hybrid DFT (HSE06) predicts that NaBr3 [Pnma] has a calculated energy gap of 3.23 eV. r2SCAN+U predicts that V$_3$O$_5$F [Pm] has a ΔE$_f$ of -2.59 eV per atom. r2SCAN+rVV10 shifted to the HSE06 gap gives C$_{10}$H$_{12}$Br$_2$O$_2$ [P-1] a refractive index extrapolated to infinite wavelength of 1.81, an ion-clamped dielectric constant of 3.28, a refractive index at 589 nm of 1.88, a Δn (long-wavelength limit) of 0.260, a birefringence at a wavelength of 589 nm of 0.342 and a reciprocal dispersive power of 14. DFT (r2SCAN) gives SrGaSn [P6$_3$/mmc] an imaginary part of the interband dielectric function at 3 eV of 16 and an imaginary part of the interband dielectric function at 5 eV of 6.4.